arsenic, Te$_{As}$ in a sheet, on 1 of 32 sublattice sites; DFT (PBE); lattice parameter a: 3.724 Å; b lattice parameter: 4.595 Å; separation of the outermost nuclei along the surface normal: 2.891 Å; ⟨d$_{NN}$⟩ (dopant site, 3-fold coordination): 2.770 Å; relative variation of the area per atom: -0.769 %
orthorhombic Ge$_{2}$ZrTiO$_{8}$ (C222, no. 21); DFT (PBEsol); lattice parameter a: 5.312 Å; b lattice parameter: 9.957 Å; lattice constant c: 5.319 Å
monoclinic TiV$_{7}$Al$_{4}$C$_{4}$ (Pm, no. 6), Nb$_{V}$ (site 7 of 7), doped with 14.3% niobium; DFT (r2SCAN); lattice parameter a: 5.072 Å; b lattice parameter: 2.933 Å; lattice constant c: 13.33 Å; ⟨d$_{NN}$⟩ (dopant site, 3-fold coordination): 2.147 Å; relative change in mean atomic volume: 3.055 %
rock salt lead monoselenide, Cl$_{Se}$, on 1 of 16 sublattice sites; DFT (PBE); lattice parameter a: 6.225 Å; ⟨d$_{NN}$⟩ (dopant site, 6-fold coordination): 3.207 Å; relative change in mean atomic volume: 0.332 %
chalcopyrite cadmium tin diphosphide (I$\bar{4}$2d, no. 122), Bi$_{Sn}$, on 1 of 8 sublattice sites; DFT (r2SCAN); lattice parameter a: 5.954 Å; lattice constant c: 11.68 Å; ⟨d$_{NN}$⟩ (dopant site, 4-fold coordination): 2.688 Å; relative change in mean atomic volume: 1.462 %
trigonal In$_{2}$AlN$_{3}$ (P3m1, no. 156); DFT (r2SCAN); lattice parameter a: 3.397 Å; lattice constant c: 16.63 Å
C14 ZrAl2 (P63/mmc), Cd substituting for Al (site 1 of 2), 1 in 24; DFT (r2SCAN); lattice parameter a: 5.289 Å; lattice constant c: 8.760 Å; ⟨d$_{NN}$⟩ (dopant site, 6-fold coordination): 2.681 Å; relative change in mean atomic volume: 0.751 %
hexagonal LiC$_{6}$ (P6/mmm, no. 191); DFT (PBEsol); lattice parameter a: 4.313 Å; lattice constant c: 3.648 Å; density: 2.232 g/cc; average nearest-neighbor distance: 1.562 Å; shortest interatomic distance: 1.435 Å; vs observed: a = 4.305, c = 3.706 Å (first-stage graphite intercalation compound)
rhombohedral silver monochloride (R$\bar{3}$m, no. 166), S$_{Cl}$, doped with 25% sulfur and biaxially strained by -3% in the (111) plane; DFT (PBE); lattice parameter a: 3.845 Å; lattice constant c: 9.690 Å; ⟨d$_{NN}$⟩ (dopant site, 6-fold coordination): 2.745 Å; relative change in mean atomic volume: -4.488 %
hexagonal MoSeTe (P6$_{3}$mc, no. 186), Bi$_{Te}$, on 1 of 8 sublattice sites; rev-vdW-DF2; lattice parameter a: 3.419 Å; lattice constant c: 13.43 Å; ⟨d$_{NN}$⟩ (dopant site, 3-fold coordination): 2.891 Å; relative change in mean atomic volume: -0.302 %
Au2Cu3 (C2/m); DFT (PBEsol); lattice parameter a: 9.041 Å; b lattice parameter: 2.787 Å; lattice constant c: 6.660 Å; density: 13.94 g/cc; average nearest-neighbor distance: 2.600 Å; β (conventional cell): 123.9 °
SnSi4Ge5 (Cm); DFT (PBEsol); lattice parameter a: 6.912 Å; b lattice parameter: 3.990 Å; lattice constant c: 16.53 Å